Computed values

With r2SCAN molecular dynamics, we obtain for one impact of a neutral 15 eV He atom on clean (100)-oriented tungsten surface (incident along the normal, on a line that passes 1.87 Å from W at the top and 0.60 Å from W 1.5 Å below the top, slab at 0 K, depths below the host's highest atom, negative above it) (remark: one trajectory, not a mean) a distance from the projectile to its nearest atom (at 15.4 fs) of 1.21 Å, a distance from the projectile to its nearest atom (at 18 fs) of 1.48 Å, a distance from the projectile to its nearest atom (at 24.5 fs) of 1.40 Å, a distance from the projectile to its nearest atom (at 30.6 fs) of 2.06 Å, a distance from the projectile to its nearest atom (at 38.5 fs) of 2.79 Å and a distance from the projectile to its nearest atom (at 43.5 fs) of 3.73 Å.

Calculations on one impact of a neutral 5 eV H atom on pristine Si(100) in the p(2×2) asymmetric-dimer structure (incident along the normal, aimed at a point 0.1 Å from the highest Si atom, on a line that passes 0.10 Å from Si at the top and 1.82 Å from Si 1.4 Å below the top, slab at 0 K, depths below the host's highest atom, negative above it) with r2SCAN molecular dynamics (remark: one trajectory, not a mean) yield a distance from the projectile to its nearest atom (at 0.3 fs) of 3.07 Å, a distance from the projectile to its nearest atom (at 2.3 fs) of 2.44 Å, a distance from the projectile to its nearest atom (at 4.1 fs) of 1.80 Å, a distance from the projectile to its nearest atom (at 5.8 fs) of 1.17 Å, a distance from the projectile to its nearest atom (at 6.9 fs) of 0.91 Å and a distance from the projectile to its nearest atom (at 8.7 fs) of 1.35 Å.

Calculations on one impact of a neutral 6.8 eV Xe atom on clean (111)-oriented platinum surface (incident at 30° from the normal, on a line that passes 0.39 Å from Pt at the top and 0.99 Å from Pt 2.3 Å below the top, slab at 0 K, depths below the host's highest atom, negative above it) with r2SCAN molecular dynamics (remark: one trajectory, not a mean) yield a distance from the projectile to its nearest atom (at 130.6 fs) of 2.70 Å, a distance from the projectile to its nearest atom (at 172.6 fs) of 3.50 Å, a distance from the projectile to its nearest atom (at 208.6 fs) of 3.93 Å, a distance from the projectile to its nearest atom (at 244.6 fs) of 4.35 Å and a distance from the projectile to its nearest atom (at 280.6 fs) of 4.79 Å.

Calculations on one impact of a neutral 42 eV Ar atom on C(0001) (graphite) (incident along the normal, on a line that passes 0.08 Å from C at the top and 1.36 Å from C at the top, slab at 0 K, depths below the host's highest atom, negative above it) with r2SCAN molecular dynamics (remark: one trajectory, not a mean) yield a distance from the projectile to its nearest atom (at 0.9 fs) of 3.42 Å, a distance from the projectile to its nearest atom (at 5.5 fs) of 2.77 Å, a distance from the projectile to its nearest atom (at 10.1 fs) of 2.14 Å, a distance from the projectile to its nearest atom (at 15 fs) of 1.57 Å, a distance from the projectile to its nearest atom (at 19.8 fs) of 1.31 Å and a distance from the projectile to its nearest atom (at 22.3 fs) of 1.40 Å.

With r2SCAN molecular dynamics, we obtain for one impact of a neutral 25 eV Ne atom on clean (1̄11) surface of monoclinic HfO₂ (incident along the normal, aimed at a point 0.1 Å from the highest Hf atom, on a line that passes 1.69 Å from O at the top and 0.10 Å from Hf 0.9 Å below the top, slab at 0 K, depths below the host's highest atom, negative above it) (remark: one trajectory, not a mean) a distance from the projectile to its nearest atom (at 0.8 fs) of 3.46 Å, a distance from the projectile to its nearest atom (at 5 fs) of 2.91 Å, a distance from the projectile to its nearest atom (at 9.2 fs) of 2.41 Å, a distance from the projectile to its nearest atom (at 13.5 fs) of 1.97 Å, a distance from the projectile to its nearest atom (at 19.2 fs) of 1.32 Å and a distance from the projectile to its nearest atom (at 20 fs) of 1.31 Å.